C$_{6}$H$_{4}$O$_{2}$NCl in #2 by r2SCAN+rVV10 shifted to the HSE06 gap → absorption threshold for vertical transitions at α = 1 μm⁻¹ 4.52 eV, calculated absorption onset energy minus bandgap 0.07 eV, absorption threshold for vertical transitions at α = 10 μm⁻¹ 4.55 eV, direct optical absorption coefficient α at λ = 589 nm 0.00 per μm, photovoltaic efficiency limit of a 0.5 μm film from direct optical transitions 0.0 %
Rb$_{6}$AuI$_{2}$Br$_{3}$ in #12 by r2SCAN+rVV10 shifted to the HSE06 gap → absorption threshold for vertical transitions at α = 1 μm⁻¹ 4.03 eV, calculated absorption onset energy minus bandgap 0.05 eV, absorption threshold for vertical transitions at α = 10 μm⁻¹ 4.03 eV, direct optical absorption coefficient α at λ = 589 nm 0.00 per μm, photovoltaic efficiency limit of a 0.5 μm film from direct optical transitions 0.0 %
PmScS$_{3}$ in #62 by r2SCAN shifted to the HSE06 gap (remark: 4f levels left out) → absorption threshold for vertical transitions at α = 1 μm⁻¹ 3.05 eV, calculated absorption onset energy minus bandgap 0.17 eV, absorption threshold for vertical transitions at α = 10 μm⁻¹ 3.34 eV, direct optical absorption coefficient α at λ = 589 nm 0.00 per μm, photovoltaic efficiency limit of a 0.5 μm film from direct optical transitions 4.3 %
C$_{14}$H$_{16}$N$_{2}$NiO$_{6}$ in #14 by r2SCAN+rVV10 shifted to the HSE06 gap → absorption threshold for vertical transitions at α = 1 μm⁻¹ 4.76 eV, calculated absorption onset energy minus bandgap 0.60 eV, absorption threshold for vertical transitions at α = 10 μm⁻¹ 5.39 eV, direct optical absorption coefficient α at λ = 589 nm 0.00 per μm, photovoltaic efficiency limit of a 0.5 μm film from direct optical transitions 0.0 %
C$_{5}$H$_{16}$CdCl$_{2}$O$_{9}$P$_{2}$ in #2 by r2SCAN+rVV10 shifted to the HSE06 gap → absorption threshold for vertical transitions at α = 1 μm⁻¹ 6.58 eV, calculated absorption onset energy minus bandgap 0.40 eV, absorption threshold for vertical transitions at α = 10 μm⁻¹ 7.27 eV, direct optical absorption coefficient α at λ = 589 nm 0.00 per μm, photovoltaic efficiency limit of a 0.5 μm film from direct optical transitions 0.0 %
Zr$_{2}$ON$_{2}$ in #1 by r2SCAN shifted to the HSE06 gap → absorption threshold for vertical transitions at α = 1 μm⁻¹ 3.24 eV, calculated absorption onset energy minus bandgap 0.49 eV, absorption threshold for vertical transitions at α = 10 μm⁻¹ 3.87 eV, direct optical absorption coefficient α at λ = 589 nm 0.00 per μm, photovoltaic efficiency limit of a 0.5 μm film from direct optical transitions 2.9 %
CsLiSO$_{4}$ in #62 by r2SCAN shifted to the HSE06 gap → absorption threshold for vertical transitions at α = 1 μm⁻¹ 8.19 eV, calculated absorption onset energy minus bandgap 1.06 eV, absorption threshold for vertical transitions at α = 10 μm⁻¹ 8.83 eV, direct optical absorption coefficient α at λ = 589 nm 0.00 per μm, photovoltaic efficiency limit of a 0.5 μm film from direct optical transitions 0.0 %
NiCoGeO$_{4}$ in #91 by r2SCAN+U shifted to the HSE06 gap → absorption threshold for vertical transitions at α = 1 μm⁻¹ 4.45 eV, calculated absorption onset energy minus bandgap 0.92 eV, absorption threshold for vertical transitions at α = 10 μm⁻¹ 4.79 eV, direct optical absorption coefficient α at λ = 589 nm 0.00 per μm, photovoltaic efficiency limit of a 0.5 μm film from direct optical transitions 0.0 %